DFT results

At the BEEF-vdW level, In5AlAs3Sb3 [Amm2] (remark: doubtful: this method may have relaxed the cell to another structure than the given one) shows a N(E) within ~0.4 eV of EF of 0.408 states/eV per atom.
At the PBEsol level, Cu4MgCaSr2Sb4 [C2/m] ((001) biaxial strain, ε∥ = +1%, ε⊥ = 0) shows a N(E) within ~0.4 eV of EF of 0.114 states/eV per atom, a strain energy of 1.835 meV per atom and a direction-averaged in-plane stress σip (positive for tension) of 1.278 GPa.